First-principles data

| Formula | Space group | Theory | Computed band gap [eV] |
|---|---|---|---|
| LaCa$_4$SbTe$_4$ | I4/m | r2SCAN | 1.0 |
| TlTaN2 | R-3m | HSE06 | 0.5 |
| lithium vanadium nitride (LiVN$_2$) | I$\bar{4}$2d | r²SCAN+rVV10 | 1.6 |
| Lu2Ti2O5Se2 | I4/mmm | DD-r²SCANH with spin-orbit coupling | 1.3 |
| GdUPt$_2$ intermetallic | Amm2 | r2SCAN | 0.0 |
| palladium gold chloride (PdAu$_2$Cl$_4$) | P$\bar{1}$ | HSE06 | 1.9 |
| lithium calcium arsenide (Li$_2$CaAs$_2$) | I4/mmm | HSEsol | 0.0 |
| scandium molybdenum fluoride (ScMoF$_6$) | Fm$\bar{3}$m | HSE06 | 3.9 |